Simulation summary

| formula | space group | case | functional | ionisation energy [eV] |
|---|---|---|---|---|
| Ca2LaSbO6 | P21/c | (010) surface, ending in O over O and O, from the bulk band edges | r²SCAN | 5.8 |